{"compound": "rutile GeO2", "space_group": "P4_2/mnm, no. 136", "system": "Fe_i migration, path: the lowest for long-range travel along one line, charge +2", "method": "DFT-PBEsol", "remark": "a change of spin could lower the barrier; the supercell may bias an open shell's anisotropy; not checked against measurements", "∂Em/∂ε_biax in the (001) plane, tensile strain positive [meV/%]": -83, "change in migration barrier per unit tensile strain, uniaxial stress along [100] [meV/%]": -21}